DFT results

1. substitutional Mo on Al sites at the Σ3 (111)[1-10] STGB in CsCl-structured RuAl, areal solute density 3.24 atoms/nm²: r²SCAN (remark: the solute's site lies off the boundary plane) nearest-neighbour Mo–Ru spacing (minimum) 2.55 Å, nearest-neighbour Mo–Al spacing (minimum) 3.02 Å, Bader charge of the Mo solute 0.84 e, GB expansion along the plane normal, referenced to the clean GB 0.09 Å